Calculated properties

According to r2SCAN+rVV10, the Re(0001)/w-ZnO(0001)/Re(0001) junction in short circuit (8 cation monolayers, hcp Re strained to match the film in-plane, single-domain) (remark: not checked against measurements; an interface reacted; a band edge is near the Fermi level in r2SCAN+rVV10, so carriers may spill into the film) has an out-of-plane zero-field polarization of the structure in the film's middle (counted from the layered hexagonal structure) of 87.4 μC/cm² and an electric displacement field in the film's middle of 89.4 μC/cm².

According to r2SCAN+rVV10, a short-circuited TiN(111)/ZrO2(001)/TiN(111) capacitor with a polar Pca2_1 film and Ti-terminated electrodes (8 cation planes thick, rock-salt TiN strained to fit the film, abrupt single-domain model, polarization counted from cubic fluorite, with 1/2 H added for each outermost cation at its top interface, polarized toward the top interface) (remark: not checked against measurements) has an out-of-plane zero-field polarization of the structure in the film's middle (counted from cubic fluorite) of 50.7 μC/cm², an electric displacement field in the film's middle of 50.0 μC/cm², an out-of-plane strain in the film's middle (relative to the bulk at the same in-plane lattice) of 0.2 % and a mean out-of-plane polar cation-anion offset in the bulk of 0.29 Å.